[r2SCAN] Mn8Si2B3 (Pmmn): shear modulus = 115 GPa, elastic modulus = 275 GPa
[r2SCAN] Cu3PSe2S2 (Pmn21): dh = 0.3 pC/N, lowest eigenvalue of the piezoelectric strain tensor d_3jk (field along polar axis 3) = -1.14 pC/N, largest shear component of the piezoelectric tensor dij = 2.5 pC/N, k²_max (thickness-shear mode) = 0.2 %
[PBEsol] Bi4Ti4Hf (I4/m, No. 87), (120) surface: γ_surf = 0.7 J/m2
[r2SCAN] VMnO4 (Imma, No. 74), (001) surface: γ_surf = 0.4 J/m2